Computed values

compound & space group & case & theory & result \\
\hline
NiAs-type SnCu & - & neutral tin vacancy (VSn), 32 atoms/cell & DFT (r2SCAN) & electronic density of states near the Fermi level (within about 0.4 eV) 0.302 states/eV per atom \\
Mn3Fe4 & R-3m & - & DFT-PBEsol & electronic density of states near the Fermi level (within about 0.4 eV) 1.251 states/eV per atom; DOS spin polarization near EF 41.48 %; largest on-site spin moment 1.977 Bohr magnetons \\